GGA-PBEsol predicts that Mo₇Ta [Im3̄m] has a density of states within about 0.2 eV of the Fermi level of 0.598 states/eV per atom, a shear modulus (Hill average) of 129.7 GPa, a Young's modulus (Hill average) of 335.9 GPa, an elastic constant C11 of 496.2 GPa, an elastic constant C12 of 161.3 GPa and an elastic constant C44 of 109.2 GPa.

LDA gives TaSi₂C₃ [P3m1] (keeping the TiSi₂C₃ lattice) a density of states within about 0.2 eV of the Fermi level of 0.402 states/eV per atom.